an isolated W adatom on Ti(0001) under 3% biaxial tensile strain was studied in r²SCAN+rVV10 (remark: this method missed its lab check on metal adatoms; functionals disagree on its spin), where its adsorption energy from the free atom (negative if bound) equals -5.385 eV. Within HSE06, Mg on Ga's site with added H near the interface of Al2O3 on Al0.25Ga0.75N(0001) (3.5 Å into the Al0.25Ga0.75N from interface 1, the Ga face, (0001), of Al0.25Ga0.75N against Al2O3) (remark: one site in one model; shallow levels aren't counted; its depth differs with its charge) is found to have a stable charge across the gap of Al0.25Ga0.75N of 0.00 e. A Sb–vacancy defect pair (Sb_Ge–V_Ge) in diamond-cubic Ge [Fd-3m, cubic] (at the measured lattice, charge -2, spin 1/2, about Cs symmetry, nucleus: Ge with 4 Ge at 2.45 to 2.49 Å, 4.3 Å from the atom with the most spin, mean of 2 alike) was studied in PBEsol on HSE06 geometries (remark: probably depends on the cell's size; the isotropic part lacks core polarization), where its isotropic ⁷³Ge hyperfine coupling a equals -5.66 MHz and its axial ⁷³Ge hyperfine coupling b (A∥ = a + 2b) equals -1.69 MHz. Within r²SCAN+rVV10//rev-vdW-DF2, the reaction HI* → H* + I* on Si-terminated PtSi(011) (axes b < a < c) precovered with 6.3 I per nm² (1.58 nm² cell) (remark: not checked against measurements; the surface itself rearranges) is found to have a reaction energy (each species adsorbed separately) of 0.01 eV. An O atom (bonded to 2 In and 1 Ga at 1.86 to 2.18 Å) in amorphous In-Ga-Zn-O (In:Ga:Zn = 2:1:3) (defect-free, quenched sample 7) was studied in r²SCAN with semicore states (remark: such values missed their lab check; a learned potential made the glass), where its quadrupole coupling C_Q of ¹⁷O equals 4.03 MHz. Within HISS, interstitial O near the interface of SiO2 on Si(110) (1.2 Å into the Si from interface 2, bonded to 2 Si at charge 0, bonded to 2 Si at charge -2, Fermi level at the VBM of Si, against O2 molecules) (remark: one site in one model; not checked against measurements) is found to have a formation energy (charge 0) of -3.84 eV. Within CCSD(T)//ωB97X-D3(BJ), the gas-phase ion-pair formation e⁻ + GeCl3(SMe) → GeCl3⁻ + SMe⁺ (rearranged) + e⁻ (remark: not checked against measurements) is found to have a thermochemical threshold energy at 0 K of 7.16 eV. CH3C(C)NH2/CoSi2(110) with mixed Co/Si termination was studied in rev-vdW-DF2, where its net Bader charge on the adsorbate equals -1.18 e, its work function change on adsorption (one adsorbate per 1.21 nm²) equals -1.02 eV and its highest harmonic wavenumber of the adsorbate equals 3589 cm-1.